First-principles data

Q: What does HSEsol give for MnFe2PdCo2 (space group P4mm, No. 99)?
A: The magnetic moment per atom is 2.5 Bohr magnetons per atom.

Q: What does PBEsol give for FeCo4Pt (space group P6/mmm, No. 191)?
A: The magnetic moment per atom is 1.6 Bohr magnetons per atom.

Q: What does PBEsol give for MgNiGaO4 (space group Imma, No. 74)?
A: The magnetic moment per atom is 0.1 Bohr magnetons per atom.

Q: What does B3PW91 give for BaMn2F6 (space group P-31m, No. 162) (spins up-up-down)?
A: The magnetic moment per atom is 0.4 Bohr magnetons per atom.

Q: What does HSE06 give for TiVMo2O6 (space group R3, No. 146) (remark: doubtful)?
A: The magnetic moment per atom is 0.1 Bohr magnetons per atom.

Task: estimate the HSE06 result for Li2MnSnSe4 (space group I-4, No. 82) (+1.5% biaxial strain in the (110) plane).
Answer: magnetic moment per atom 0.0 Bohr magnetons per atom

Q: What does r²SCAN give for Cr2Ir2Co2GaSi (space group P-4m2)?
A: The magnetic moment per atom is 0.9 Bohr magnetons per atom.

Q: What does r²SCAN give for Ag3Ni3Al (space group R3m, No. 160) (on the lattice of Ag3Cu3Al)?
A: The magnetic moment per atom is 0.1 Bohr magnetons per atom.

Q: What does LDA give for GdZnAsO (space group P4/nmm, No. 129)?
A: The magnetic moment per atom is 1.8 Bohr magnetons per atom.

Q: What does HSEsol give for Mn2Co3NiAu2N (space group Fmm2, No. 42) (-0.75% biaxial strain in the (001) plane)?
A: The magnetic moment per atom is 1.6 Bohr magnetons per atom.

Task: estimate the PBEsol+SOC result for C6H18Cr2N12 (space group R-3, No. 148) (at 2 GPa).
Answer: magnetic moment per atom 0.2 Bohr magnetons per atom

Q: What does r²SCAN give for IrPtCo6Si4 (space group Pm, No. 6) (-0.5% biaxial strain in the (001) plane)?
A: The magnetic moment per atom is 0.4 Bohr magnetons per atom.